{"formula": "Nb1 Rb6 Se6 Ta1 Te2", "sg": "Cm, monoclinic", "xc": "mTASK", "electron effective mass m* [m_0]": 2.33}
{"formula": "Cs4H3Br", "sg": "Pmmm", "xc": "DFT (r2SCAN)", "remark": "doubtful", "electron effective mass m* [m_0]": 0.63}
{"formula": "Bi4 Se5 Te1", "sg": "Cm, monoclinic", "xc": "optB86b-vdW", "remark": "doubtful: the gap is so narrow that the bands may be inverted", "electron effective mass m* [m_0]": 0.16}
{"formula": "Al1 Ga1 N4 Sc2", "sg": "C2/m, monoclinic", "xc": "DFT (r2SCAN)", "remark": "doubtful", "electron effective mass m* [m_0]": 0.46}
{"formula": "K2PbSeTe", "sg": "P21/m", "xc": "PBEsol+D3(BJ)", "electron effective mass m* [m_0]": 0.37}
{"formula": "Cl3 Rb1 Sn1", "sg": "P21/m, monoclinic", "xc": "r²SCAN+D3(BJ)-ATM", "electron effective mass m* [m_0]": 2.70}
{"formula": "Ag2 Mg1 S4 Si1", "sg": "Fmm2, orthorhombic", "xc": "BLYP", "electron effective mass m* [m_0]": 0.24}
{"formula": "Cl1 F2 Ge1 Rb1", "sg": "P21/m, monoclinic", "xc": "DFT (PBEsol)", "remark": "doubtful", "electron effective mass m* [m_0]": 1.41}
{"formula": "As4 Ga4 In1 N1", "sg": "R3m, rhombohedral", "xc": "HISS", "remark": "doubtful: the gap is so narrow that the bands may be inverted", "electron effective mass m* [m_0]": 0.05}
{"formula": "WMo4Se10", "sg": "Cm", "case": "sheet, 2 layers", "xc": "r²SCAN+SOC", "electron effective mass m* [m_0]": 0.46}
{"formula": "Ga2Al2S2TeSe3", "sg": "P1", "xc": "MS1", "electron effective mass m* [m_0]": 0.32}
{"formula": "Cd5 Hg1 Mg4 Te10", "sg": "C222, orthorhombic", "xc": "DFT (r2SCAN)", "electron effective mass m* [m_0]": 0.14}